1. NaCaSiO<sub>3</sub>(OH) (P2<sub>1</sub>): r2SCAN+rVV10 magnetic moment 0.0 μB/atom
2. Ce<sub>2</sub>Ni<sub>5</sub>Ga<sub>5</sub> (Pmmm): r²SCAN (remark: the magnetic order is undecided) largest atomic moment 0.57 μB, magnetisation 0.00 T, size of the spin polarisation at Fermi level 2 %, lead of parallel spins over the best other order -3 meV per magnetic atom
3. Cd<sub>2</sub>MnTe<sub>3</sub>(11-20) (P3m1): r²SCAN surface energy 0.3 J/m2
4. Y3Pd (Pnma): r²SCAN density 5.48 g/cm³, energy above competing phases -12 meV/atom, cohesive energy 4.60 eV/atom, states at Fermi level 0.92 per eV per atom
5. CaBePH (P3m1), (01-11) surface: r²SCAN (remark: may be polar) surface energy 1.0 J/m2
6. silica(100) (Cm): r²SCAN (remark: may be polar) surface energy 1.3 J/m2 [expt.: SiO2 (phase not stated): mean surface energy = 0.287 J/m²]
7. BaCdS<sub>2</sub> (Pnma), no spin: r2SCAN+rVV10 density 4.95 g/cm³, cohesive energy 4.06 eV/atom
8. CeY<sub>4</sub>S<sub>7</sub> (Cm): r²SCAN formation energy -2.4 eV/atom
9. RbSn<sub>3</sub>As<sub>3</sub> (Pnma): r2SCAN+rVV10 density 5.28 g/cm³, energy above competing phases -46 meV/atom, cohesive energy 3.25 eV/atom
10. Ba8Bi4O17 (Cm): r2SCAN with spin-orbit coupling spin splitting at the valence edge in r2SCAN 0.000 meV, linear coefficient of the valence edge's spin splitting in r2SCAN 0.05 eV Å, share of Rashba's pattern in the valence edge's spins in r2SCAN 0.00 %, spin splitting at the conduction edge in r2SCAN 7 meV, linear coefficient of the conduction edge's spin splitting in r2SCAN 0.10 eV Å
11. Al2O3 (Pbcn), (210) surface: r²SCAN surface energy 1.8 J/m2 [expt.: Al2O3 (phase not stated): mean surface energy = 0.905 J/m² (polycrystal)]
12. Sr2OTe (P4/nmm): HSE calculated least direct gap 2.84 eV